Ni(EtCp) adsorbed on Ni/Si-terminated NiSi(010) (axes b < a < c) / optB88-vdW//rev-vdW-DF2 (remark: the same calculation in rev-vdW-DF2 missed its lab check) / formation energy referenced to solid Ni and gas-phase CH4 and H2: 5.11 eV
Pt [Fm-3m], free-standing 1.72 nm diameter [110] nanowire, 43 atoms per repeat / r2SCAN on rescaled PBEsol geometries / DOS at EF: 1.75 states/(eV atom)
non-crystalline InGaZnO4, In atom (neighbours O at 2.02, 2.11, 2.11, 2.18 and 2.34 Å; nearest metal Ga at 2.90 Å; 2.34 Å from the defect) at an O vacancy (charge +1; the missing O was bonded to 3 In and 1 Zn; nearest metals Zn at 1.8 Å, In at 2.0 Å, In at 2.3 Å, In at 2.5 Å and Ga at 3.6 Å) / LAK on r2SCAN geometries (remark: a learned potential made the glass; this form is never the stable one in HSE06) / atomic s spin population ρs in the PAW sphere: 0.007 electrons / atomic p spin population (PAW sphere): 0.010 electrons / local d spin magnetization in the PAW sphere: 0.005 electrons
neutral As atom interacting with a neutral Ru atom in vacuum, lowest-energy electronic solution found, vs. two non-interacting atoms / scalar-relativistic PBE0 (remark: not checked against measurements) / pair potential V(r) at r = 0.7 Å: 667.0 eV / pair potential V(r) at r = 0.8 Å: 408.4 eV / pair potential V(r) at r = 0.9 Å: 257.0 eV / pair potential V(r) at r = 1 Å: 162.9 eV / pair potential V(r) at r = 1.1 Å: 102.2 eV / pair potential V(r) at r = 1.2 Å: 62.86 eV
gas-phase dissociation BH2(SiMe3)⁺ (rearranged) → BH2⁺ + SiMe3 / ωB97M-V//ωB97X-D3(BJ) (remark: not checked against measurements) / energy change on dissociation at 0 K: 3.69 eV
clean Ge(001)-2×1, reaction Bi (adatom) + Ge (top layer) → Bi (top layer) + Ge (adatom) (an adatom's exchange into the top layer), 2.56 nm² cell / transition-state theory on r2SCAN+rVV10 (remark: not checked against measurements) / log10 of the rate constant in s⁻¹ at 300 °C: 5.3 / log10 of the rate constant in s⁻¹ at 400 °C: 6.4 / log10 of the rate constant in s⁻¹ at 500 °C: 7.2
monoclinic HfO2 [P21/c], N on O's site next to interstitial H, on the O site with 3 Hf neighbours at a mean 2.08 Å, net spin 1 μB at charge +3 and 0 μB at charge +2, in a metastable form at charge +2 / DD-r2SCAN (remark: one charge is never the lowest (negative U); it has rearranged away from the named sites; the pair isn't bound at some charges) / (+3/+2) thermodynamic transition level above the valence band edge: 2.45 eV / (+3/+2) thermodynamic transition level below the conduction band edge: 4.13 eV
shorted MIM structure with TiN(001) plates and a (001)-oriented P4mm PbTiO3 insulator, 17 cation planes thick, ending in PbO, rock-salt TiN strained to fit the film, abrupt single-domain model / PBEsol on r2SCAN+rVV10 geometries (remark: the same calculation in HSE06 missed its lab check; the electrode is strained by up to 8.1%; carriers spilled into the film in r2SCAN+rVV10, so barriers and fields reflect a pinned band edge, not the interface) / electron Schottky barrier height with polarization pointing away from the interface: -0.12 eV / conduction-band offset from the electrode Fermi level (P toward the interface): -0.07 eV / Schottky barrier for holes ΦBp (P away from the contact): 1.82 eV / hole barrier height for polarization directed toward the interface: 1.76 eV
α-cristobalite SiO2 (101) with silanol number αOH = 4.9 nm⁻² (single silanols), F atom (in FXe; bonded to Xe) of reacted XeF2 (split into FHOXe (with OH from the slab, with no bond to the surface) and F (on Si)), coverage = 0.61/nm2 / r2SCAN+rVV10 (remark: other products may be lower) / d(F–Xe): 2.02 Å / height above the topmost non-hydrogen atom of the adsorbate-free surface: 4.2 Å
Ag [Fm-3m, #225], freestanding [100]-oriented nanowire, 1.06 nm in diameter,, periodic cell containing 21 atoms / r²SCAN / broken-bond fraction of the ideal bulk-truncated structure (bulk bonds ≤ 3.48 Å): 27 % / ratio of undercoordinated to total atoms Nuc/N_tot for the ideal bulk truncation: 76 %
Cu2O(100) surface bearing 5.6 bridging OH groups per nm², representing the native oxide of copper, reaction O-H* + MoO2Br2 → O-MoO2Br* + HBr, surface cell area 1.43 nm², p = 10 Pa / transition-state theory on r2SCAN+rVV10 (remark: this method missed its lab check on sticking probabilities; the path was followed in a higher electronic state) / log10 of the back-reaction rate constant in s⁻¹ at 250 °C: 7.9 / log10 γ (γ = reaction probability per collision) at 250 °C: 0.0
organosilicate glass (SiCOH) with 25% of the bridging O atoms replaced by CH2 (Si32C16O48H32 supercell), reaction Si-O + NH3 → Si-NH2 + H-O of one molecule with one Si-O bond, reactant geometry with the molecule by one typical bond, r(Si–O) = 1.62 Å, θ(Si–O–Si) = 144°, CN(attacked Si) = 4 O, CN(leaving O) = 2 Si / r2SCAN+rVV10 (remark: the glass is a bond-switching model) / net Bader charge of the silicon atom under attack: 3.27 e / Bader charge q(O) of the leaving atom: -1.64 e / q_Bader(N of the molecule): -1.18 e / net Bader charge on the transferring H: 0.38 e
oxygen vacancy in amorphous In–Zn–O (In:Zn = 1:2), N = 156 atoms, sample 3 / r²SCAN (remark: a learned potential made the glass; not checked against measurements; the RPA puts such levels lower in energy) / EC − ε(+2/0) with each charge state at its lowest-energy site: -0.54 eV
Mn replacing Si at the coincidence-lattice interface between Si-terminated CoSi2(111) and β-Si3N4(0001), substitution at the most open Si site, coverage one solute per 0.49 nm², 4 and 1 surface cells matched, relative rotation 0°, Si3N4 strained -1.2% and -1.2% / r²SCAN (remark: not checked against measurements; an idealized interface, with no sites tried inside the Si3N4) / segregation energy relative to a substitutional site in bulk CoSi2 (negative = favorable segregation): -0.20 eV
amorphous In-Zn-O with In:Zn = 2:1, Zn atom (neighbours O at 2.04, 2.10, 2.14 and 2.16 Å; H at 1.70 Å; nearest metal Zn at 2.76 Å; 1.7 Å from the defect) at an O vacancy holding one H (charge 0; as H on metal; the missing O was bonded to 2 In and 1 Zn; nearest metals In at 2.0 Å, In at 2.0 Å, Zn at 3.0 Å, Zn at 3.3 Å and In at 3.7 Å) / HSE06 on r2SCAN geometries (remark: a learned potential made the glass; it may ionize in a larger cell; this form is never the stable one in HSE06) / atomic s spin population ρs in the PAW sphere: 0.004 electrons / atomic p spin population (PAW sphere): 0.005 electrons / local d spin magnetization in the PAW sphere: 0.002 electrons
interstitial H near the interface of HfO2/SiO2 on Si0.75Ge0.25(001) strained to Si, 0.4 Å into the Si0.75Ge0.25 from interface 4, the lower (001) face of Si0.75Ge0.25 against SiO2, bonded to 2 Si at charge +1, bonded to 1 Si at charge -1 / HSE06 (remark: one site in one model; this method missed its lab check) / +1/-1 CTL relative to the Si0.75Ge0.25 VBM: 0.44 eV / E_CBM(Si0.75Ge0.25) − ε(+1/-1): 0.48 eV / defect level (+1/-1) above EV of a-HfO2: 3.94 eV / (+1/-1) charge transition level below the CBM of amorphous HfO2: 1.61 eV / defect level (+1/-1) above EV of a-SiO2: 4.51 eV / (+1/-1) charge transition level below the CBM of amorphous SiO2: 2.96 eV
an O vacancy near the interface of Al2O3 on Si(001), 2.8 Å into the amorphous Al2O3 from interface 1, the upper (001) face of Si against Al2O3, at a site bonded to 3 Al, Fermi level at the VBM of Si, against O2 molecules / HISS (remark: one site in one model; a nearby site is lower; a lower state of another sort isn't counted; a lower structure may be missing; not checked against measurements) / defect formation energy in charge state +2: 4.83 eV
gaseous HfCp(NH2)3, name: triamido(cyclopentadienyl)hafnium / B2GP-PLYP-D3(BJ)//ωB97X-D3(BJ) (remark: not checked against measurements) / vertical ionization energy: 8.58 eV / adiabatic ionisation potential (AIP): 7.85 eV
amorphous In-Ga-Zn oxide (In:Ga:Zn = 10:1:1), O atom (bonded to 2 In and 1 Ga; 3.69 Å from the defect) at interstitial H (charge +1; as a hydroxyl; nearest metals Zn at 2.4 Å, In at 2.6 Å, Ga at 2.6 Å, In at 2.7 Å and In at 2.8 Å) / HSE06 on r2SCAN geometries (remark: such values missed their lab check; a learned potential made the glass) / ¹⁷O QCC (C_Q): 4.57 MHz
NbN [P-6m2], dissolved Si, rich limits set by the pure elements or spontaneous vacancies, ignoring other compounds / optB86b-vdW on r2SCAN geometries (remark: the same calculation in r2SCAN missed its lab check) / equilibrium Ea for Nb-vacancy-assisted diffusion from the ground-state site, Nb-rich: 6.82 eV / activation energy for N-vacancy-mediated diffusion at equilibrium under Nb-rich conditions, referenced to the most stable site: 5.00 eV / activation energy for Nb-vacancy-mediated diffusion at equilibrium under N-rich conditions, referenced to the most stable site: 3.13 eV / equilibrium Ea for N-vacancy-assisted diffusion from the ground-state site, N-rich: 11.98 eV
wurtzite GaN with Gd on 8.33% of the cation sites, (0001) film at -2% biaxial strain, one quasi-random Ga44Gd4N48 cell, uniform polarization reversal through the layered hexagonal structure / r2SCAN+rVV10 / ferroelectric polarization Ps along c, half of the total reversal 2P_s: 136.0 μC/cm2 / mean anion displacement relative to the cations: 1.343 Å / Z* of an anion averaged over its travel: -2.91 e
GaN [P6_3mc, #186], substitutional S on the N site at the (10-10) IDB*, defect charge of +1 / r²SCAN (remark: not checked against measurements) / E_seg at the site nearest the fault plane, negative for binding: 0.036 eV / ΔE_seg (most favorable site near the fault, negative = segregation favored): -0.068 eV
non-crystalline In2O3, 12 O atoms (those within 4 Å of the defect) at an O vacancy (charge +2; the missing O was bonded to 3 In; nearest metals In at 2.1 Å, In at 2.5 Å, In at 3.3 Å, In at 3.4 Å and In at 3.5 Å) / r²SCAN (remark: not checked against measurements; a learned potential made the glass; includes a lasting rearrangement of the glass; without the cell's charged background, about 0.2 eV higher per unit of positive charge) / average defect-induced change in the initial-state O 1s binding energy of the same atoms: 0.24 eV
Ru [P6_3/mmc, #194], Sc_Ru at a basal <a>-type edge dislocation, slip vector 1/3⟨11-20⟩, slip plane (0001), line sense along ⟨1-100⟩, linear defect density 1 per 9.3 Å / PBEsol (remark: the same calculation in r2SCAN missed its lab check in other metals) / defect–dislocation binding energy, positive for attraction: 2.02 eV